Calculated properties

[r2SCAN-D4/SMD//B3LYP-D4 with 12 explicit outer waters] displacement of one H2O from [Ce(C2O4)(H2O)6]²⁺(aq) by C2O4²⁻(aq) to form [Ce(C2O4)2(H2O)5](aq), ligand, in any protonation state: oxalate (remark: the same calculation in ωB97M-V/SMD missed its lab check; the method's mean absolute error on like measurements is 2.9 log units): base-10 logarithm of the binding constant K at 25 °C = 9.1
[ωB97M-V/C-PCM//B3LYP-D4 with no outer waters] [Zn(NO3)2(H2O)4](aq) + NO3⁻(aq) ⇌ [Zn(NO3)3(H2O)3]⁻(aq) + H2O, ligand, in any protonation state: nitrate (remark: the same calculation in ωB97M-V/SMD missed its lab check): base-10 logarithm of the binding constant K at 25 °C = 1.0
[DLPNO-CCSD(T)/CBS//B3LYP-D4 plus ωB97M-V/SMD solvation with no outer waters] formation of [Ag(C3H4N2)2]⁺ from [Ag(C3H4N2)(H2O)2]⁺ and C3H4N2 in water with loss of 2 H2O, ligand, in any protonation state: imidazole (remark: the same calculation in ωB97M-V/SMD missed its lab check; the method's mean absolute error on like measurements is 9.5 log units): base-10 logarithm of the binding constant K at 25 °C = 8.1
[ωB97M-V/SMD//B3LYP-D4 with 12 explicit outer waters] [Ce(H2O)8]³⁺(aq) + C3H6NO3⁻(aq) ⇌ [Ce(C3H6NO3)(H2O)6]²⁺(aq) + 2 H2O, ligand, in any protonation state: L-serinate (remark: this method missed its lab check; the method's mean absolute error on like measurements is 2.5 log units): base-10 logarithm of the binding constant K at 25 °C = 6.7, standard reaction free energy ΔG° at 25 °C = -38.1 kJ mol⁻¹
[ωB97M-V/SMD//B3LYP-D4 with 12 explicit outer waters] complexation equilibrium [Ba(H2O)9]²⁺ + H2PO4⁻ ⇌ [Ba(H2PO4)(H2O)7]⁺ + 2 H2O in water, ligand, in any protonation state: phosphate (remark: this method missed its lab check; the method's mean absolute error on like measurements is 2.5 log units): base-10 logarithm of the binding constant K at 25 °C = -3.6, standard reaction free energy ΔG° at 25 °C = 20.3 kJ mol⁻¹
[PBE0-D3(BJ)/SMD//B3LYP-D4 with 12 explicit outer waters] [Ga(NH2OH)2(H2O)4]³⁺(aq) + NH2OH(aq) ⇌ [Ga(NH2OH)3(H2O)3]³⁺(aq) + H2O, ligand, in any protonation state: hydroxylamine (remark: the same calculation in ωB97M-V/SMD missed its lab check; the method's mean absolute error on like measurements is 3.3 log units): base-10 logarithm of the binding constant K at 25 °C = 0.8
[ωB97M-V/SMD//B3LYP-D4 with 12 explicit outer waters] the aqueous equilibrium [Ce(H2O)8]³⁺ + C6H5O3⁻ ⇌ [Ce(C6H5O3)(H2O)6]²⁺ + 2 H2O, ligand, in any protonation state: maltolate (remark: this method missed its lab check; the method's mean absolute error on like measurements is 2.5 log units): base-10 logarithm of the binding constant K at 25 °C = 9.4, standard reaction free energy ΔG° at 25 °C = -53.5 kJ mol⁻¹
[ωB97M-V/SMD//B3LYP-D4 with 12 explicit outer waters] solution-phase equilibrium C2H4NO2⁻ + [Ba(H2O)9]²⁺ ⇌ [Ba(C2H4NO2)(H2O)8]⁺ + H2O (solvent: water), ligand, in any protonation state: glycinate (remark: this method missed its lab check; the method's mean absolute error on like measurements is 2.5 log units): base-10 logarithm of the binding constant K at 25 °C = 1.7, standard reaction free energy ΔG° at 25 °C = -9.6 kJ mol⁻¹
[LC-ωPBE-D3(BJ)/SMD//B3LYP-D4 with no outer waters] [Ru(C3H4N2)2(H2O)4]³⁺(aq) + C3H4N2(aq) ⇌ [Ru(C3H4N2)3(H2O)3]³⁺(aq) + H2O, ligand, in any protonation state: imidazole (remark: the same calculation in ωB97M-V/SMD missed its lab check; the method's mean absolute error on like measurements is 10.4 log units): base-10 logarithm of the binding constant K at 25 °C = 11.4
[PBE0-D3(BJ)/SMD//B3LYP-D4 with 12 explicit outer waters] reaction [Pt(C2H4NO2)(H2O)2]⁺ + C2H4NO2⁻ ⇌ [Pt(C2H4NO2)2] + 2 H2O in aqueous solution, ligand, in any protonation state: glycinate (remark: the same calculation in ωB97M-V/SMD missed its lab check; the method's mean absolute error on like measurements is 3.3 log units): base-10 logarithm of the binding constant K at 25 °C = 15.0
[r2SCAN-D4/SMD//B3LYP-D4 with no outer waters] solution-phase equilibrium H2PO4⁻ + [VO(H2O)5]²⁺ ⇌ [VO(H2PO4)(H2O)4]⁺ + H2O (solvent: water), ligand, in any protonation state: phosphate (remark: the same calculation in ωB97M-V/SMD missed its lab check; the method's mean absolute error on like measurements is 10.1 log units): base-10 logarithm of the binding constant K at 25 °C = 10.0
[ωB97M-V/SMD//B3LYP-D4 with no outer waters] aqueous complexation of [Hg(C2H8N2)(H2O)3]²⁺ by C2H8N2 yielding [Hg(C2H8N2)2]²⁺ + 3 H2O, ligand, in any protonation state: ethylenediamine (remark: this method missed its lab check; the method's mean absolute error on like measurements is 9.3 log units): base-10 logarithm of the binding constant K at 25 °C = 17.2, standard reaction free energy ΔG° at 25 °C = -98.4 kJ mol⁻¹
[PBE0-D3(BJ)/SMD//B3LYP-D4 with no outer waters] complexation of [La(H2O)9]³⁺ by C10H12N2O8⁴⁻ in aqueous solution, forming [La(C10H12N2O8)(H2O)3]⁻ and releasing 6 H2O, ligand, in any protonation state: ethylenediaminetetraacetate (remark: the same calculation in ωB97M-V/SMD missed its lab check; the method's mean absolute error on like measurements is 10.0 log units): base-10 logarithm of the binding constant K at 25 °C = 37.9
[r2SCAN-D4/SMD//B3LYP-D4 with no outer waters] the aqueous equilibrium [Ge(H2O)4]²⁺ + C2O4²⁻ ⇌ [Ge(C2O4)(H2O)] + 3 H2O, ligand, in any protonation state: oxalate (remark: the same calculation in ωB97M-V/SMD missed its lab check; the method's mean absolute error on like measurements is 10.1 log units): base-10 logarithm of the binding constant K at 25 °C = 27.8
[ωB97M-V/SMD//B3LYP-D4 with 12 explicit outer waters] complexation equilibrium [VO(H2O)5]²⁺ + C2H4NO2⁻ ⇌ [VO(C2H4NO2)(H2O)3]⁺ + 2 H2O in water, ligand, in any protonation state: glycinate (remark: this method missed its lab check; the method's mean absolute error on like measurements is 2.5 log units; a structure keeps a stray imaginary mode): base-10 logarithm of the binding constant K at 25 °C = 9.4, standard reaction free energy ΔG° at 25 °C = -53.7 kJ mol⁻¹
[LC-ωPBE-D3(BJ)/SMD//B3LYP-D4 with no outer waters] the aqueous equilibrium [Au(NO3)(H2O)3]²⁺ + NO3⁻ ⇌ [Au(NO3)2(H2O)2]⁺ + H2O, ligand, in any protonation state: nitrate (remark: the same calculation in ωB97M-V/SMD missed its lab check; the method's mean absolute error on like measurements is 10.4 log units): base-10 logarithm of the binding constant K at 25 °C = 8.5
[r2SCAN-D4/SMD//B3LYP-D4 with 12 explicit outer waters] the aqueous equilibrium [Zn(H2O)6]²⁺ + C6H18N4 ⇌ [Zn(C6H18N4)(H2O)2]²⁺ + 4 H2O, ligand, in any protonation state: triethylenetetramine (remark: the same calculation in ωB97M-V/SMD missed its lab check; the method's mean absolute error on like measurements is 2.9 log units): base-10 logarithm of the binding constant K at 25 °C = 14.7
[LC-ωPBE-D3(BJ)/SMD//B3LYP-D4 with no outer waters] the aqueous equilibrium [Mo(H2O)6]³⁺ + C4H4O6²⁻ ⇌ [Mo(C4H4O6)(H2O)3]⁺ + 3 H2O, ligand, in any protonation state: L-tartrate (remark: the same calculation in ωB97M-V/SMD missed its lab check; the method's mean absolute error on like measurements is 10.4 log units): base-10 logarithm of the binding constant K at 25 °C = 18.8